DFT results

| compound | symmetry | theory | result |
|---|---|---|---|
| Gd3Pt2In3 | P-62m | r2SCAN | Gd-site μ_spin magnitude (incl. SOC) 7.05 μ_B |
| Pb2OsO5 | Immm | r2SCAN | Os-site μ_spin magnitude (incl. SOC) 0.51 μ_B |
| TlAg2PbF8 | P2/m | r2SCAN | Ag-site μ_spin magnitude (incl. SOC) 0.31 μ_B; total spin magnetic moment with spin-orbit coupling 0.97 μB per formula unit |
| Br₆CeK₂Tl | #14 | r²SCAN+U | Ce-site μ_spin magnitude (incl. SOC) 1.00 μ_B; total spin magnetic moment with spin-orbit coupling 0.99 μB per formula unit |
| Ni₄PdPt | #12 | r2SCAN | Ni-site μ_spin magnitude (incl. SOC) 0.90 μ_B; Pd-site μ_spin magnitude (incl. SOC) 0.31 μ_B; Pt-site μ_spin magnitude (incl. SOC) 0.38 μ_B; total spin magnetic moment with spin-orbit coupling 3.95 μB per formula unit |
| UNi4Sn | F-43m | r2SCAN | U-site μ_spin magnitude (incl. SOC) 1.48 μ_B |
| KNiNp2S4 | Cmcm | r2SCAN | Ni-site μ_spin magnitude (incl. SOC) 0.55 μ_B; Np-site μ_spin magnitude (incl. SOC) 3.30 μ_B; total spin magnetic moment with spin-orbit coupling 6.75 μB per formula unit |
| Na2Pd2USe4 | C2/m | r2SCAN | U-site μ_spin magnitude (incl. SOC) 1.41 μ_B |
| MnPt₂Zr | #119 | r2SCAN | Zr-site μ_spin magnitude (incl. SOC) 0.16 μ_B; Mn-site μ_spin magnitude (incl. SOC) 3.90 μ_B; total spin magnetic moment with spin-orbit coupling 3.85 μB per formula unit |
| Mn₆O₁₂Ta | #148 | r²SCAN+U | Mn-site μ_spin magnitude (incl. SOC) 3.31 μ_B; total spin magnetic moment with spin-orbit coupling 22.99 μB per formula unit |
| Cl₇K₃Np | #8 | r²SCAN+rVV10 | Np-site μ_spin magnitude (incl. SOC) 2.74 μ_B; total spin magnetic moment with spin-orbit coupling 2.87 μB per formula unit |
| Fe₂Pt₄Rh₃ | #12 | r2SCAN | Fe-site μ_spin magnitude (incl. SOC) 3.43 μ_B; Pt-site μ_spin magnitude (incl. SOC) 0.27 μ_B |
| MnAgAu6 | Amm2 | r2SCAN | Mn-site μ_spin magnitude (incl. SOC) 4.39 μ_B |
| Mn2FeIr | I4/mmm | r2SCAN | Mn-site μ_spin magnitude (incl. SOC) 3.51 μ_B; Fe-site μ_spin magnitude (incl. SOC) 2.59 μ_B |
| Ta2Cr | I4/mmm | r2SCAN | Cr-site μ_spin magnitude (incl. SOC) 0.61 μ_B; total spin magnetic moment with spin-orbit coupling 0.44 μB per formula unit |
| VNi3Pt4 | I4/mmm | r2SCAN | V-site μ_spin magnitude (incl. SOC) 0.69 μ_B; Pt-site μ_spin magnitude (incl. SOC) 0.18 μ_B; total spin magnetic moment with spin-orbit coupling 2.01 μB per formula unit |
| MnCoIr6 | P4/mmm | r2SCAN | Mn-site μ_spin magnitude (incl. SOC) 3.37 μ_B; Co-site μ_spin magnitude (incl. SOC) 2.07 μ_B; Ir-site μ_spin magnitude (incl. SOC) 0.31 μ_B; total spin magnetic moment with spin-orbit coupling 0.49 μB per formula unit |
| AlCrIrTi | #216 | r2SCAN | Ti-site μ_spin magnitude (incl. SOC) 0.24 μ_B; total spin magnetic moment with spin-orbit coupling 2.00 μB per formula unit |
| Ce₃Pd₆Sb₅ | #59 | r2SCAN | Ce-site μ_spin magnitude (incl. SOC) 0.96 μ_B |
| KPu2Br8 | P-1 | r²SCAN+rVV10 | Pu-site μ_spin magnitude (incl. SOC) 4.20 μ_B; total spin magnetic moment with spin-orbit coupling 8.72 μB per formula unit |
| As₂NaO₇Pu | #1 | r²SCAN+U | Pu-site μ_spin magnitude (incl. SOC) 2.39 μ_B |
| Na2UPu2Se6 | C2/m | r²SCAN+rVV10 | U-site μ_spin magnitude (incl. SOC) 1.90 μ_B; Pu-site μ_spin magnitude (incl. SOC) 4.62 μ_B; total spin magnetic moment with spin-orbit coupling 11.58 μB per formula unit |
| Li₂O₄PuRb₂ | #12 | r²SCAN+U | Pu-site μ_spin magnitude (incl. SOC) 3.39 μ_B |
| Br₆FeTh | #15 | r²SCAN+U+rVV10 | Fe-site μ_spin magnitude (incl. SOC) 3.65 μ_B |